At the r²SCAN level, Ba on Zn's site in zinc-blende ZnS in F-43m shows a Bader charge of the Ba atom (defect charge +2) of 1.47 e, a Bader charge of the Ba atom (defect charge +1) of 1.43 e and a Bader charge of the Ba atom (defect charge 0) of 1.40 e.